DFT results

Crystal & Functional & Remark & Result & experiment \\
\hline
Pd(111) on X1 oxyorthosilicate-structured La$_{2}$SiO$_{5}$($\bar{1}$01) & r2SCAN+rVV10 & this method failed a lab check: a work of adhesion's change between two substrates & work of separation W$_{sep}$ 1.17 J/m^2; work of adhesion (limited to the metal's work of cohesion) 1.17 J/m^2; wetting angle 112 degrees & - \\
cubic SiGe(110) deposited on orthorhombic inverse perovskite Sr$_{3}$SiO(001) & r2SCAN+rVV10 & - & work of separation W$_{sep}$ 1.51 J/m^2; shortest film–substrate distance 2.23 Å; dipole-induced potential shift at the interface 2.74 eV & - \\
TiN(001) on ScPO4(100) (zircon structure) & r2SCAN+rVV10 & this method failed a lab check: a work of adhesion's change between two substrates & work of separation W$_{sep}$ 0.80 J/m^2; work of adhesion (limited to the metal's work of cohesion) 0.80 J/m^2; wetting angle 123 degrees & - \\
tetragonal Pt$_{2}$Si(112) deposited on tetragonal AlInP$_{2}$(112) [zincblende (110)] & r2SCAN+rVV10 & this method failed a lab check: work of separation & work of separation W$_{sep}$ 1.91 J/m^2 & - \\
Rh(001) on C(001) (diamond type) & r2SCAN+rVV10 & this method failed its lab check & work of separation W$_{sep}$ 4.24 J/m^2; work of adhesion (limited to the metal's work of cohesion) 4.24 J/m^2; wetting angle 68 degrees & Rh on C (graphite): work of adhesion 3.185 J/m² (2273 K, liquid metal, carbon-free melt, non-equilibrium contact) \\
P63/mmc Ru(0001) on Imma MgB7(011) & r2SCAN+rVV10 & this method failed a lab check: work of separation & work of separation W$_{sep}$ 4.19 J/m^2 & - \\
C11b TaNi$_{2}$(112) deposited on tetragonal Ta$_{2}$Ni(211) & r2SCAN+rVV10 & - & work of separation W$_{sep}$ 5.25 J/m^2; shortest film–substrate distance 2.32 Å; Φ(TaNi$_{2}$) − Φ(Ta$_{2}$Ni) 0.00 eV & - \\
hexagonal TaB$_{2}$(10$\bar{1}$1) deposited on hexagonal NiAs(10$\bar{1}$0) & r2SCAN+rVV10 & - & work of separation W$_{sep}$ 1.94 J/m^2; shortest film–substrate distance 2.04 Å; Φ(TaB$_{2}$) − Φ(NiAs) -0.57 eV & - \\
Fm-3m ZrO2(111) on I4122 CdAs2(100) & r2SCAN+rVV10 & - & work of separation W$_{sep}$ 0.44 J/m^2; shortest film–substrate distance 2.34 Å; dipole-induced potential shift at the interface -0.63 eV & - \\
cubic SrHg(110) deposited on orthorhombic CrSBr(001) & r2SCAN+rVV10 & this method failed a lab check: work of separation & work of separation W$_{sep}$ 0.95 J/m^2 & - \\
I4/mmm VNi3(001) on P4/nmm WO3(001) & r2SCAN+rVV10 & this method failed a lab check: work of separation & work of separation W$_{sep}$ 1.85 J/m^2 & - \\
La(111) on rock salt-structured HfC(001) & r2SCAN+rVV10 & - & work of separation W$_{sep}$ 2.13 J/m^2; work of adhesion (limited to the metal's work of cohesion) 1.70 J/m^2; wetting angle 0 degrees; equilibrium interfacial distance d$_{0}$ 2.55 Å & - \\
orthorhombic ScGe(001) deposited on InSe(0001) (P$\bar{6}$m2) & r2SCAN+rVV10 & this method failed a lab check: work of separation & work of separation W$_{sep}$ 0.48 J/m^2 & - \\
orthorhombic BaZnOS(001) deposited on wurtzite-stannite Cu$_{2}$CdSiSe$_{4}$(010) & r2SCAN+rVV10 & - & work of separation W$_{sep}$ 0.47 J/m^2; shortest film–substrate distance 2.27 Å; dipole-induced potential shift at the interface -0.67 eV & - \\
rhombohedral NaTmS$_{2}$(10$\bar{1}$4) deposited on orthorhombic Rb$_{2}$S$_{3}$(010) & r2SCAN+rVV10 & - & work of separation W$_{sep}$ 0.67 J/m^2; shortest film–substrate distance 2.88 Å; dipole-induced potential shift at the interface 1.99 eV & - \\
monoclinic Nb$_{2}$O$_{5}$(001) deposited on monoclinic Y$_{2}$SiO$_{5}$(20$\bar{1}$) & r2SCAN+rVV10 & - & work of separation W$_{sep}$ 1.58 J/m^2; shortest film–substrate distance 2.02 Å; dipole-induced potential shift at the interface 1.07 eV & - \\